First-principles data

compound, case, functional, remark, result
a-Si₃N₄ surface bearing 4.3 NH₂ groups and 4.3 NH groups per nm², "reaction N-H* + Ru(acac)3 → N-Ru(acac)2* + Hacac (Ru(acac)3 = tris(acetylacetonato)ruthenium), 2.33 nm² cell", HSE06-D3(BJ)//r2SCAN+rVV10, not checked against measurements; its edge-sharing tetrahedra may be unusually reactive; one patch of a glass that a learned potential made; the slab has a lower form, "adsorbed-product state energy with respect to the isolated reactants -0.14 eV; ΔE_rxn (separated reactants → separated products) 0.57 eV; overall reaction energy, separated reactants to separated products (annealed surface) -0.25 eV; energy of desorption of the volatile product 0.71 eV"
C2* → 2 C* on the Al-terminated Al₃Ta(110) surface, -, optB88-vdW//rev-vdW-DF2, not checked against measurements, "energy change of the surface reaction, each species adsorbed on its own 1.11 eV"
Ir(acac)3(ad) + O(ad) → Ir(CH₃C(O)CC(CH₃)O)(acac)2(ad) + OH(ad) at the iridium (211) surface, acac: acetylacetonate, RPBE//rev-vdW-DF2, this method puts whole depositions too far uphill, "energy change of the surface reaction, each species adsorbed on its own -0.13 eV"
SiH₄* + I* → SiH₃* + HI* on Mo(110), -, rev-vdW-DF2, not checked against measurements, "energy change of the surface reaction, each species adsorbed on its own 2.08 eV"
bare Ru(0001), "reaction SiH3(nBu) → C4H11Si* + H* (by C-H scission; SiH3(nBu) = butylsilane), 1.01 nm² cell", rev-vdW-DF2//r2SCAN+rVV10, not checked against measurements; other bonds change too, adsorbed-product state energy with respect to the isolated reactants -2.44 eV
a-HfO₂ with a surface OH coverage of 6.7 per nm², "reaction O-H* + MoCl5 → O-MoCl4* + HCl at a full inhibitor layer of 3-hexyne (bound by hexyne + H* → C6H11*; 2.5 per nm²), 1.19 nm² cell", rev-vdW-DF2//r2SCAN+rVV10, not checked against measurements; one patch of a glass that a learned potential made, ΔE_rxn (separated reactants → separated products) 0.04 eV
the reaction CHC(CF3)O* + O* → CC(CF3)O* + OH* on Rh(111), -, rev-vdW-DF2, not checked against measurements, "energy change of the surface reaction, each species adsorbed on its own 0.24 eV"
H transfer from adsorbed C₂H₂ to the Ni/Si-terminated NiSi(010) surface (unit cell with b < a < c) to give CHC* and H*, -, RPBE//rev-vdW-DF2, not checked against measurements, "energy change of the surface reaction, each species adsorbed on its own 0.74 eV"
bond-breaking step that turns adsorbed C₂H₅ into adsorbed CH₃CH plus hydrogen adatom on Al/Sc-terminated Al₃Sc(111), -, r2SCAN+rVV10//rev-vdW-DF2, not checked against measurements, "energy change of the surface reaction, each species adsorbed on its own -0.41 eV"
clean (100)-oriented TiN surface, "reaction MoCl5 → MoCl4* + Cl* at a full inhibitor layer of butanethiol (bound by BuSH → C4H9S* + ½ H2; 5.6 per nm²), 1.78 nm² cell", r2SCAN+rVV10, "not checked against measurements; other bonds change too; the inhibitors move aside, over an unknown barrier; the reference layer relaxed to a lower form", adsorbed-product state energy with respect to the isolated reactants -0.33 eV
a-Al₂O₃ with a surface OH coverage of 7.2 per nm², "reaction O-H* + AlMe2(OiPr) → O-AlMe(OiPr)* + CH4 (AlMe2(OiPr) = isopropoxodimethylaluminium), 1.11 nm² cell", rev-vdW-DF2//r2SCAN+rVV10, not checked against measurements; one patch of a glass that a learned potential made; the slab has a lower form, adsorbed-product state energy with respect to the isolated reactants -3.09 eV; ΔE_rxn (separated reactants → separated products) -2.98 eV; energy of desorption of the volatile product 0.11 eV
a-SiO₂ with a surface OH coverage of 4.1 per nm², "reaction Ru(C6H6)(chd) → Ru(C6H6)* + chd (Ru(C6H6)(chd) = (benzene)(1,3-cyclohexadiene)ruthenium) at a full inhibitor layer of acetic acid (bound by AcOH + OH* → C2H3O2* + H2O; 3.4 per nm²), less one molecule per cell,, 1.45 nm² cell", r2SCAN+rVV10, not checked against measurements; one patch of a glass that a learned potential made; the slab has a lower form, ΔE_rxn (separated reactants → separated products) 1.53 eV